Computed values

We ran r²SCAN on KPt2As2 (space group I4/mmm) (on the lattice of KCo2As2) and found that its density of states N(E) averaged over approximately EF ± 0.2 eV is 0.318 states/eV per atom, its direction-averaged ωp is 3.688 eV, its unscreened plasma energy in the basal plane is 3.439 eV, its free-carrier plasma energy in the c direction is 4.141 eV, its mean ρ0 × λ over crystal directions is 22.21 10⁻¹⁶ Ω m² and its basal-plane ρλ is 25.11 10⁻¹⁶ Ω m².
When AgZn2I5 (space group P1) is calculated with rev-vdW-DF2, the conduction-band effective mass is 0.28 m0.